Calculated properties

Crystal & Space group & Case & Functional & Remark & Surface energy γ [J m-2] \\
\hline
tetragonal La5 P1 Se4 & I4/mmm & (100) surface plane, 8.5 Å film & hybrid DFT (HSE06) & doubtful: it includes the strain energy of another functional's geometry & 0.98 \\
hexagonal C2 P1 Sn1 Ta4 & P$\bar{6}$m2 & (11$\bar{2}$0) surface plane, 6.5 Å film & PET-MAD-S 1.6 (machine-learned potential) & - & 2.42 \\
orthorhombic Mg-Sc-Ni compound Mg$_2$Sc$_3$Ni$_2$ & Cmmm & (110) surface plane, 3.6 Å film & DFT (PBEsol) & - & 1.42 \\
orthorhombic mercury zinc telluride Hg$_3$Zn$_2$Te$_5$ & Imm2 & (100) surface plane, 4.5 Å film & hybrid DFT (HSE06) & - & 0.13 \\
YZrPSe & R3m & (11-20) surface, 3.8 Å film & DFT (r2SCAN) & - & 1.22 \\
monoclinic Ge1 Mg2 O6 Si1 & P2$_1$/c & (010) surface plane, 7.6 Å film & hybrid DFT (HSE06) & - & 1.44 \\
tetragonal Y-Au-Ga compound YAu$_2$Ga$_2$ & P4/nmm & (100) surface plane, 6.4 Å film & PET-MAD-S 1.6 (machine-learned potential) & - & 1.19 \\
rhombohedral scandium rhenium oxide Sc$_6$ReO$_{12}$ & R$\bar{3}$ & (10$\bar{1}$1) surface plane, 11.7 Å film & vdW-DF-cx & doubtful: it includes the strain energy of another functional's geometry & 1.59 \\
Co2PtNi & I4/mmm & (100) surface, 7.2 Å film & DFT (r2SCAN) & - & 2.31 \\
Sr2P & R-3m & (10-11) surface, 11.2 Å film & hybrid DFT (HSE06) & doubtful: it includes the strain energy of another functional's geometry & 0.47 \\
MnCu2In & Fm-3m & (110) surface, 6.5 Å film & r2SCAN+rVV10 & - & 1.46 \\
hexagonal C2 Ga1 Ge1 Hf4 & P$\bar{6}$m2 & (11$\bar{2}$0) surface plane, 6.5 Å film & hybrid DFT (HSE06) & doubtful: it includes the strain energy of another functional's geometry & 2.38 \\
tetragonal Co-Pt-Cu compound Co$_3$Pt$_4$Cu & P4/mmm & (110) surface plane, 5.7 Å film & MACE-MPA-0 (machine-learned potential) & - & 1.95 \\
orthorhombic Ru-Co-Ni compound RuCo$_4$Ni & Amm2 & (010) surface plane, 6.3 Å film & DFT (r2SCAN) & doubtful & 2.42 \\
monoclinic Ta-Mo compound Ta$_2$Mo & C2/m & (100) surface plane, 8.0 Å film & PET-OMAD-S (machine-learned potential) & - & 3.06 \\
orthorhombic Ba1 O4 S1 & Pnma & (001) surface plane, 10.7 Å film & r2SCAN+D3(BJ)-ATM & - & 0.50 \\
rhombohedral Co-Pt-Cu compound CoPt$_2$Cu & R$\bar{3}$m & (11$\bar{2}$0) surface plane, 13.4 Å film & BEEF-vdW & doubtful: it includes the strain energy of another functional's geometry & 1.85 \\
tetragonal Zr-Co-Au compound Zr$_2$Co$_2$Au & P4/mbm & (100) surface plane, 10.3 Å film & DFT (r2SCAN) & - & 2.06 \\
trigonal hafnium zirconium bismuth arsenide Hf$_3$ZrBi$_2$As$_2$ & P3m1 & (11$\bar{2}$0) surface plane, 5.9 Å film & DFT (r2SCAN) & - & 1.35 \\
tetragonal Cu1 Ge1 P2 & I$\bar{4}$2d & (110) surface plane, 5.6 Å film & DFT (r2SCAN) & - & 1.00 \\
monoclinic magnesium gallium germanide Mg$_2$GaGe & P2$_1$/m & (010) surface plane, 4.0 Å film & AM05 & doubtful: it includes the strain energy of another functional's geometry & 0.74 \\
monoclinic Au1 Cu1 S3 Se1 & P2$_1$/m & (001) surface plane, 22.9 Å film & hybrid DFT (HSE06) & - & 0.15 \\
HfNiGe & Pnma & (010) surface, 7.7 Å film & DFT (r2SCAN) & - & 2.32 \\
tetragonal Mg-Ti-Ir-Pt compound MgTiIrPt & I$\bar{4}$m2 & (100) surface plane, 8.3 Å film & DFT (r2SCAN) & - & 2.09 \\
trigonal Rh-Pd-In compound RhPd$_2$In$_6$ & P$\bar{3}$m1 & (11$\bar{2}$0) surface plane, 8.9 Å film & DFT (r2SCAN) & - & 0.93 \\
orthorhombic calcium zinc antimonide CaZn$_2$Sb$_2$ & Amm2 & (110) surface plane, 12.2 Å film & optPBE-vdW & doubtful: it includes the strain energy of another functional's geometry & 0.66 \\
tetragonal Mn-Co compound Mn$_3$Co$_7$ & P4/mmm & (101) surface plane, 9.6 Å film & MEAM (force field) & not the ground state & 1.90 \\
tetragonal Y-Ti-Co compound YTi$_2$Co$_2$ & I4/mmm & (100) surface plane, 4.1 Å film & DFT (PBEsol) & - & 1.81 \\
NbPt6Ni2 & C2/m & (001) surface, 11.5 Å film & DFT (r2SCAN) & - & 2.09 \\
rhombohedral As2 In5 P3 & R$\bar{3}$m & (11$\bar{2}$0) surface plane, 5.8 Å film & SevenNet-0 (machine-learned potential) & - & 0.38 \\
Zr4CuSe4S4 & F-43m & (001) surface, 10.4 Å film & DFT (LDA) & doubtful: it includes the strain energy of another functional's geometry & 0.57 \\
orthorhombic silver indium hafnium sulfide AgInHfS$_3$ & Cmcm & (110) surface plane, 10.5 Å film & DFT (r2SCAN) & - & 0.55 \\